Calculated properties

InAl$_{2}$NAs$_{2}$ (Imm2, #44), -0.75% equibiaxial strain in (100) by DFT-PBEsol -> energy relative to the unstrained cell 1.205 meV/atom, mean in-plane stress, positive in tension -1.327 GPa
stannite-type CZTS, under uniaxial strain of +2.25% in the [100] direction by PET-OMat-S (machine-learned potential) -> energy relative to the unstrained cell 1.600 meV/atom, uniaxial stress, positive in tension 1.135 GPa
Mg$_{4}$SnSe$_{2}$Te$_{3}$ (R3m, #160), (0001) in-plane biaxial strain of +2%, no out-of-plane cell relaxation by r²SCAN+rVV10 -> energy relative to the unstrained cell 7.681 meV/atom, mean in-plane stress, positive in tension 2.366 GPa
Hf$_{3}$Si$_{2}$ (P4/mbm, #127), (001) in-plane biaxial strain of +1%, no out-of-plane cell relaxation by PET-OMat-S (machine-learned potential) -> energy relative to the unstrained cell 3.859 meV/atom, mean in-plane stress, positive in tension 3.312 GPa
Sn$_{3}$MgO$_{4}$ (Amm2, #38), [010]–[100] shear strain: +3% by r²SCAN+rVV10 -> energy relative to the unstrained cell 4.463 meV/atom, shear stress 2.792 GPa
PbGeTe$_{4}$ (I422, #97), -0.5% equibiaxial strain in (001) by MACE-MPA-0 (machine-learned potential) -> energy relative to the unstrained cell 0.334 meV/atom, mean in-plane stress, positive in tension -0.345 GPa
CuSiO3 (Pmma), +1.5% uniaxial strain along [010] by PET-OMat-S+D3(BJ) (machine-learned potential) (remark: not the ground state) -> energy relative to the unstrained cell 2.453 meV/atom, uniaxial stress, positive in tension 4.508 GPa
ZnGaAsS (R3m), +2.25% biaxial strain in the (0001) plane by MACE-MPA-0 (machine-learned potential) -> energy relative to the unstrained cell 9.644 meV/atom, mean in-plane stress, positive in tension 3.002 GPa
wurtzite magnesium telluride, [11$\bar{2}$0]–[1$\bar{1}$00] shear strain: +4.5% by DFT-PBEsol -> energy relative to the unstrained cell 2.288 meV/atom, shear stress 0.489 GPa
Ag$_{2}$Ga$_{2}$S$_{3}$Te (C2, #5), -1.5% equibiaxial strain in (010) by OFR2 -> energy relative to the unstrained cell 1.966 meV/atom, mean in-plane stress, positive in tension -0.932 GPa
cadmium selenide (R3m, #160), under uniaxial strain of -2% in the [1$\bar{1}$00] direction by DFT-PBEsol -> energy relative to the unstrained cell 1.487 meV/atom, uniaxial stress, positive in tension -0.825 GPa
ScAg$_{3}$As$_{2}$O$_{8}$ (C2/m, #12), under uniaxial strain of +1% in the [010] direction by DFT-PBEsol -> energy relative to the unstrained cell 0.462 meV/atom, uniaxial stress, positive in tension 1.127 GPa
wurtzite silicon carbide, -0.75% equibiaxial strain in (11$\bar{2}$0) by DFT-PBEsol -> energy relative to the unstrained cell 2.373 meV/atom, mean in-plane stress, positive in tension -4.221 GPa
L12 MnNi$_{3}$ (Pm$\bar{3}$m, #221), -0.8% equibiaxial strain in (001) by MEAM (force field) -> energy relative to the unstrained cell 0.970 meV/atom, mean in-plane stress, positive in tension -1.744 GPa
Be$_{2}$SnGeP$_{4}$ (I$\bar{4}$, #82), -1.5% equibiaxial strain in (001) by PET-OMat-S+D3(BJ) (machine-learned potential) -> energy relative to the unstrained cell 3.797 meV/atom, mean in-plane stress, positive in tension -2.291 GPa
AgCuSb (F-43m), -3% biaxial strain in the (001) plane by LAK (remark: doubtful) -> energy relative to the unstrained cell 7.852 meV/atom
Y$_{2}$AlInO$_{6}$ (Cm, #8), (100) in-plane biaxial strain of -3%, no out-of-plane cell relaxation by PET-MAD-S 1.6 (machine-learned potential) -> energy relative to the unstrained cell 29.50 meV/atom, mean in-plane stress, positive in tension -13.16 GPa
CaY$_{2}$SnO$_{6}$ (R3, #146), +3% equibiaxial strain in (10$\bar{1}$0) by r²SCAN+rVV10 -> energy relative to the unstrained cell 16.02 meV/atom, mean in-plane stress, positive in tension 6.134 GPa
wurtzite CdS (P63mc), +1% biaxial strain in the (11-20) plane by Stillinger-Weber (force field) -> energy relative to the unstrained cell 2.047 meV/atom, mean in-plane stress, positive in tension 1.329 GPa
aluminum monoxycarbide (I$\bar{4}$2d, #122), under uniaxial strain of -1% in the [100] direction by DFT-r2SCAN -> energy relative to the unstrained cell 0.360 meV/atom, uniaxial stress, positive in tension -0.961 GPa
GaAlAs2 (P3m1), +1.5% biaxial strain in the (0001) plane by DFT (LDA) -> energy relative to the unstrained cell 4.880 meV/atom, mean in-plane stress, positive in tension 2.444 GPa
TiPdGe (F-43m), -0.75% biaxial strain in the (110) plane by DFT-PBEsol -> energy relative to the unstrained cell 1.554 meV/atom, mean in-plane stress, positive in tension -1.956 GPa
stibnite antimony trisulfide, under uniaxial strain of +1% in the [001] direction by r²SCAN+D3(BJ) -> energy relative to the unstrained cell 0.278 meV/atom, uniaxial stress, positive in tension 0.351 GPa
MgGaAlSeS$_{2}$Te (P1, #1), +0.8% equibiaxial strain in (001) by DFT-PBEsol -> energy relative to the unstrained cell 0.388 meV/atom, mean in-plane stress, positive in tension 0.309 GPa
Zn4SSe3 (P3m1), -1.5% biaxial strain in the (0001) plane, other dimensions held by Stillinger-Weber (force field) -> energy relative to the unstrained cell 5.387 meV/atom, mean in-plane stress, positive in tension -2.768 GPa
AgInSn2 (P4/mmm), +4.5% shear strain between [100] and [001] by HISS (remark: doubtful) -> energy relative to the unstrained cell 1.683 meV/atom
rock-salt gallium nitride (Fm$\bar{3}$m, #225), +4.5% equibiaxial strain in (110) by DFT-r2SCAN -> energy relative to the unstrained cell 62.03 meV/atom, mean in-plane stress, positive in tension 21.84 GPa
half-Heusler HfPtGe, uniaxial ε_[001] = +3.6%, ε$_{⊥}$ = 0 by PET-OMAD-S (machine-learned potential) -> energy relative to the unstrained cell 15.29 meV/atom, uniaxial stress, positive in tension 6.946 GPa
Li$_{2}$NaInCl$_{6}$ (R3, #146), -2.4% equibiaxial strain in (10$\bar{1}$0) by DFT (LDA) -> energy relative to the unstrained cell 3.814 meV/atom, mean in-plane stress, positive in tension -1.266 GPa
YInGe$_{2}$O$_{7}$ (C2, #5), -2% equibiaxial strain in (001) by DFT-r2SCAN -> energy relative to the unstrained cell 6.379 meV/atom, mean in-plane stress, positive in tension -3.852 GPa
In$_{4}$AlPAs$_{4}$ (Imm2, #44), under uniaxial strain of +2% in the [100] direction by DFT-PBEsol -> energy relative to the unstrained cell 2.586 meV/atom, uniaxial stress, positive in tension 1.556 GPa
rock-salt zirconium carbide (Fm$\bar{3}$m, #225), under uniaxial strain of +1% in the [111] direction by CHGNet 0.3.0 (machine-learned potential) -> energy relative to the unstrained cell 0.989 meV/atom, uniaxial stress, positive in tension 2.440 GPa